Calculated properties

According to hybrid DFT (HSE06), V_O⁰ in AuLaOS [Cmme, #67] (supercell of 32 atoms) (remark: doubtful) has a net μ_spin per cell of 0.000 μB.
According to mBJ, P_O in AsFO [P21/c, #14] (12.5% P-doped) has a net μ_spin per cell of 1 μB and a largest atomic spin magnetic moment of 0.419 μB.